At the DFT (r2SCAN) level, VMnRu [P3m1, no. 156] shows an electrons per atom (filled shells, V 3d) of 3.8, a band centre from the Fermi level (filled shells, V 3d) of -2.45 eV, an electrons per atom (filled shells, Mn 3d) of 5.7, a band centre from the Fermi level (filled shells, Mn 3d) of -2.75 eV, an electrons per atom (filled shells, Ru 4d) of 7.4 and a band centre from the Fermi level (filled shells, Ru 4d) of -3.14 eV. According to r2SCAN+rVV10, RbKSiTe3 [P-1, no. 2] has a quadrupole coupling size (K) of 0.966 MHz, a highest NQR line (K) of 0.518 MHz, a field gradient Vzz (Si) of 2.39 ×10²¹ V/m² and a field gradient's asymmetry (Si) of 0.94. At the r2SCAN+rVV10 level, C8H18N4O3 [C2/c, no. 15] shows an electron mass (at 4° from a) of 0.79 m_e, an electron mass (along b) of 1.7 m_e and an electron mass (at 4° from the normal to the ab plane) of 2.2 m_e. At the DFT (r2SCAN) level, Sr3Mg4Sn4 [Immm] shows a field gradient Vzz (Mg) of -0.46 ×10²¹ V/m², a field gradient's asymmetry (Mg) of 0.68, a quadrupole coupling size (Mg) of 2.22 MHz and a highest NQR line (Mg) of 0.620 MHz. At the DFT (r2SCAN) level, ordered Ta0.5Nb0.5Au2 [Cmmm, no. 65] shows a width of hyperbolic range of 0.00 eV and a mean interband ε2 from 800 to 2500 nm of 33. According to r2SCAN+rVV10, Ag3ReBr6Cl2 [C2/m] has a magnetisation of 0.074 T and a spin polarisation at Fermi level of 96 %. At the DFT (r2SCAN) level, Sr2AgAu7 [P-4m2, no. 115] shows a resistivity times mean free path along worst axis of 22.5 ×10⁻¹⁶ Ω m². At the r2SCAN+U level, Cs2VOF4·H2O [C2/c] shows a field gradient Vzz (V) of 5.32 ×10²¹ V/m², a field gradient's asymmetry (V) of 0.50, a quadrupole coupling size (V) of 6.69 MHz, a highest NQR line (V) of 1.39 MHz, a field gradient Vzz (H) of 3.45 ×10²¹ V/m² and a field gradient's asymmetry (H) of 0.14.